Cl7 Fe1 Te1 [P1, No. 1], under 2 GPa pressure; rev-vdW-DF2 (remark: doubtful); electron effective mass: 4.20 m₀
Ag2 Mg1 Si1 Te4 [I-42m, No. 121], under uniaxial strain of -1% in the [110] direction; HSE06; electron effective mass: 0.16 m₀
MgCd2Hg2Te5 [Cm]; PBEsol; electron effective mass: 0.04 m₀
MgHg2Pb2Se5 [I-4m2]; r2SCAN; electron effective mass: 0.37 m₀
C4 Cl6 Ge2 O4 Ru1 [P2₁/c, No. 14], under 2 GPa pressure; optB88-vdW (remark: doubtful); electron effective mass: 4.14 m₀
Br3 C1 F3 Ge1 [C2/m, No. 12], under 4 GPa pressure; HSE06+D3; electron effective mass: 1.28 m₀
Ba1 Rb2 Se4 Si1 [I-42m, No. 121]; PBEsol; electron effective mass: 0.29 m₀
Cl5 Mn1 Rb3 [I4/mcm, No. 140]; HISS; electron effective mass: 0.42 m₀
Fr3 Lu2 S6 Y1 [C2/m, No. 12], under 1 GPa pressure; PBEsol (remark: doubtful); electron effective mass: 0.41 m₀
As2 Li3 Y1 [P-3m1, No. 164]; r2SCAN; electron effective mass: 0.33 m₀
C₁₅H₃₀InN₃O₃S₃ [P-1, No. 2], under 1.5 GPa pressure; mBEEF (remark: doubtful); electron effective mass: 6.71 m₀
O5 Sc2 Sr2 [P4/mmm, No. 123], under uniaxial strain of -3% in the [100] direction; r2SCAN; electron effective mass: 0.75 m₀
As1 Cu1 Na2 O4 [P1, No. 1], with the lattice vectors of Ag₂CuAsO₄; PBEsol; electron effective mass: 0.57 m₀
Co4 La1 Na1 O8 [F-43m, No. 216]; PBEsol; electron effective mass: 1.18 m₀
Br8 C10 N2 [P2₁/c, No. 14], under 2 GPa pressure; HSE06+D3(BJ); electron effective mass: 1.78 m₀
Hf1 O3 [Cmcm, No. 63]; rev-vdW-DF2; electron effective mass: 1.00 m₀